DFT results

| compound | space group | method | calculated band gap [eV] |
|---|---|---|---|
| MgAu5Hg2 | I4/mmm | vdW-DF3-opt2 | 0.00 |
| Cd3SeTe2 | Immm | HSE | 0.00 |